First-principles data

Compound, Symmetry, Case, Method, Remark, Result
Nb3MoO8, Cmmm, -, GGA-PBEsol, -, density of states within about 0.4 eV of the Fermi level 0.463 states/eV per atom; spin polarisation near the Fermi level 0.33 %; largest spin moment on one atom 0.762 μB
NbWMo2Te8, P-6m2, -, LDA, -, density of states within about 0.4 eV of the Fermi level 0.280 states/eV per atom
Mg10Al3In, Cm, -, GGA-PBEsol, -, density of states within about 0.4 eV of the Fermi level 0.380 states/eV per atom
TaNb2C3, P-6m2, -, r²SCAN, -, density of states within about 0.4 eV of the Fermi level 0.402 states/eV per atom
V3CN2, C2/m, -, BLYP, -, density of states within about 0.4 eV of the Fermi level 0.752 states/eV per atom
WPO5, Pnma, -, GGA-PBE, doubtful, density of states within about 0.4 eV of the Fermi level 0.369 states/eV per atom
AlB2P3, P3m1, -, r2SCAN+D3(BJ), -, density of states within about 0.4 eV of the Fermi level 0.286 states/eV per atom
Ti3VO8, C2/m, +1.5% biaxial strain in the (100) plane, GGA-PBEsol, doubtful, density of states within about 0.4 eV of the Fermi level 0.287 states/eV per atom; spin polarisation near the Fermi level 85.86 %
VTaC2, P-6, at 20 GPa, r²SCAN, "doubtful: the average over energy may be far from the value at the Fermi level itself, and can even change the other way", density of states within about 0.4 eV of the Fermi level 0.393 states/eV per atom
Ni8GeSi7, Cm, "+1.6% biaxial strain in the (001) plane, other dimensions held", r²SCAN, -, "density of states within about 0.4 eV of the Fermi level 0.293 states/eV per atom; mean in-plane stress, positive in tension 5.571 GPa"
Pb3SnRu2O9, P4/mmm, "+1.5% biaxial strain in the (110) plane, other dimensions held", GGA-PBEsol, "doubtful: the average over energy may be far from the value at the Fermi level itself, and can even change the other way", density of states within about 0.4 eV of the Fermi level 0.380 states/eV per atom; spin polarisation near the Fermi level -15.73 %
W4Hf3Si5, Cm, "+1.5% biaxial strain in the (001) plane, other dimensions held", GGA-PBE, -, "density of states within about 0.4 eV of the Fermi level 0.516 states/eV per atom; energy relative to the unstrained cell 8.090 meV/atom; mean in-plane stress, positive in tension 4.913 GPa"
NaCr2O4, I41/amd, on the lattice of NaMo2O4, GGA-PBE, "doubtful: the average over energy may be far from the value at the Fermi level itself, and can even change the other way", density of states within about 0.4 eV of the Fermi level 0.544 states/eV per atom
Zr5CuPb3, P6_3/mcm, at 2 GPa, GGA-PBE, -, density of states within about 0.4 eV of the Fermi level 0.770 states/eV per atom
Ta3WC4, C2/c, -, GGA-PBEsol, -, density of states within about 0.4 eV of the Fermi level 0.320 states/eV per atom
NbWMo2S8, Pmm2, +3% shear strain between [100] and [001], rev-vdW-DF2, -, density of states within about 0.4 eV of the Fermi level 0.301 states/eV per atom; energy relative to the unstrained cell 3.940 meV/atom; shear stress 2.365 GPa
spinel nickel cobalt sulfide, -, -0.75% biaxial strain in the (001) plane, GGA-PBEsol, -, "density of states within about 0.4 eV of the Fermi level 0.512 states/eV per atom; energy relative to the unstrained cell 1.365 meV/atom; mean in-plane stress, positive in tension -1.949 GPa"
Au2CuSn3, P-3m1, +2% uniaxial strain along [1-100], r²SCAN, -, density of states within about 0.4 eV of the Fermi level 0.328 states/eV per atom
HfTi3Si4, Pmn21, -, GGA-PBEsol, "doubtful: the average over energy may be far from the value at the Fermi level itself, and can even change the other way", density of states within about 0.4 eV of the Fermi level 0.358 states/eV per atom
Ti3NbSi8, Amm2, -, GGA-PBE, -, density of states within about 0.4 eV of the Fermi level 0.346 states/eV per atom
Hf3Zr3TiN7, I4mm, "-3.6% biaxial strain in the (100) plane, other dimensions held", GGA-PBE, -, "density of states within about 0.4 eV of the Fermi level 0.318 states/eV per atom; energy relative to the unstrained cell 65.31 meV/atom; mean in-plane stress, positive in tension -26.95 GPa"
Ta2VC3, C2/m, Immm order, r²SCAN, -, density of states within about 0.4 eV of the Fermi level 0.439 states/eV per atom
Zr3Si, P4_2/n, -, LDA, -, density of states within about 0.4 eV of the Fermi level 1.014 states/eV per atom
RuCoNi2Si8, P2/m, +1.2% biaxial strain in the (001) plane, GGA-PBE, -, "density of states within about 0.4 eV of the Fermi level 0.302 states/eV per atom; energy relative to the unstrained cell 3.044 meV/atom; mean in-plane stress, positive in tension 2.966 GPa"